First-principles data

[r2SCAN] VNiPt2 (space group Pmmn), (101) surface, no spin: electron work function = 4.4 eV
[r2SCAN] orthorhombic PtHo2Ge6 (space group Cmce): shear modulus G = 66 GPa, Young's modulus of elasticity = 162 GPa
[the study of doping limits (r²SCAN+rVV10, against HSE06's band edges)] triclinic Na4P2Se6 (space group P-1): p-type doping limit relative to the valence band maximum = 0.92 eV, n-type Fermi-level limit below EC = 0.82 eV, doping limit (lesser of n-type and p-type) = 0.82 eV
[HSE06] RbScHf2Se6 (space group P-31m): computed smallest valence-to-conduction band separation at the same k-point = 2.57 eV